BaMg2Cl6 in P-31m
functional: Boltzmann equation in r²SCAN
off-diagonal share of the lattice thermal conductivity at room temperature from r2SCAN Boltzmann transport: 20.90 %
κ_ph anisotropy ratio (max/min, 300 K, r2SCAN-BTE): 1.54
lowest principal lattice thermal conductivity at room temperature from the phonon Boltzmann equation with r2SCAN force constants: 0.86 W/mK
mean relative spectral width of the phonon modes at room temperature from Boltzmann transport theory at the r²SCAN level: 5.66 %
r²SCAN-calculated mean κ_ph at room temperature: 1.17 W/mK

Cu2 S1 Se3 Si1 Zn1 in Cm
functional: HSE
computed lowest direct bandgap: 1.82 eV
computed band-gap energy (incl. SOC): 1.79 eV

Ge2Se in Cmcm
functional: r²SCAN+D4
E_f: -0.12 eV/atom

Nb1 O4 Ti1 in Cmmm, wavelength: 633, thickness: 10
functional: GGA-PBEsol
redness (a*): -2
color coordinate b*: -17
C* (CIE L*C*h): 18
planar-surface α_s: 64 %
visible light transmittance of a film 10 nm thick: 94 %
width of the spectral range with hyperbolic behavior: 0.28 eV